Calculated properties

## H-passivated Si(110) (initially one H per top-layer Si) with HF added at a coverage of 2.4 nm⁻², recoil ejection of SiF3 from the surface, single 5.433 eV recoil event, entire SiF3 fragment knocked perpendicularly away from the surface, initially held by 1 Si–Si bond with its Si atom 0.95 Å lower than the highest atom, lateral cell area 1.25 nm², 0 K
r2SCAN molecular dynamics results
greatest force pulling the SiF3 back: 2.29 eV/Å
rise of the SiF3 at the greatest force: 1.02 Å
angle of its flight from the normal (as the SiF3 comes clear): 11 degrees
kinetic energy of its lateral motion (as the SiF3 comes clear): 0.03 eV
kinetic energy of its rotation and vibration (as the SiF3 comes clear): 0.04 eV
kinetic energy of the slab (as the SiF3 comes clear): 0.49 eV